DFT results

Formula  System  Method  Remark  Result
clean molybdenum (110) surface  Mo(C6H6)2 adsorbed on a full inhibitor layer of aniline (bound by aniline → C6H6N* + ½ H2; 2.6 per nm²), less one molecule per cell,, lateral cell area: 1.54 nm²  rev-vdW-DF2//r2SCAN+rVV10  not checked against measurements; a structure isn't fully relaxed  ΔE_ads for the molecularly adsorbed state (negative = stable) -1.29 eV
a-InGaZnO4 cooled at a rate of 270 × 10¹² K/s  In atom (bonded to 6 O; to 5 O without the defect; 3.20 Å from the defect) at an O vacancy holding two H (charge +2; as one H on metal and a hydroxyl; the missing O was bonded to 3 Zn; nearest metals Zn at 1.8 Å, Zn at 2.2 Å, Zn at 2.5 Å, Zn at 3.2 Å and In at 3.7 Å)  HSE06 on r2SCAN geometries  such values missed their lab check, which had only other elements; a learned potential made the glass  ¹¹⁵In C_Q -199 MHz
PF3 adsorbed on Pt(111)  -  detailed balance with unit sticking on optB88-vdW//rev-vdW-DF2  the same calculation in rev-vdW-DF2 missed its lab check on binding energies  log10(k_d/s⁻¹) for desorption at 200 °C -0.6; log10(k_d/s⁻¹) for desorption at 300 °C 2.4; log10(k_d/s⁻¹) for desorption at 400 °C 4.4
interstitial N at the asymmetric 70° grain boundary (10 -6 -4 1)/(8 -6 -2 -9) in hcp Ru  site ranked 118 of 130 from the most stable by a learned potential, 0.99 solute atoms per nm²  r2SCAN + Landauer transport  this method missed its lab check on pure metals' clean boundaries  ΔRA relative to the clean boundary 0.071 fΩ m²; RA product 0.831 fΩ m²; average probability that an electron coming from the (10 -6 -4 1) grain is reflected 54.0 %; average probability that an electron coming from the (8 -6 -2 -9) grain is reflected 59.5 %; area-normalised Landauer conductance, G/A 0.6828 ×10¹⁵ S/m²